Q: What does PBEsol give for SiC: 4H-SiC with 3 C and 1 H added, and 1 Si removed, in charge state +1, structure 1fb3d9?
A: The ΔE vs. initial structure is -9.18 eV.